Calculated properties

amorphous 2:1:3 indium-gallium-zinc oxide, O atom (neighbours Zn at 1.86 Å (which has 3 O), In at 2.15 Å (6 O), In at 2.17 Å (6 O), In at 2.31 Å (5 O); 2.54 Å from the defect) at an O vacancy (charge 0; the missing O was bonded to 2 In, 1 Ga and 1 Zn; nearest metals Ga at 1.7 Å, In at 2.1 Å, In at 2.4 Å, Zn at 2.7 Å and Zn at 2.9 Å), 1 eV smearing, energy calibration from the experimental ZnO peak position by r2SCAN with a full core hole (remark: not checked against measurements; a learned potential made the glass; it may ionize in a larger cell) → cross section at the 1st of 3 maxima in the O K-edge NEXAFS spectrum 1.15 Mb, σ$_{abs}$ at O K-edge peak 2 of 3 0.58 Mb, maximum cross-section of the 3rd of 3 peaks in the O K-edge absorption spectrum 0.60 Mb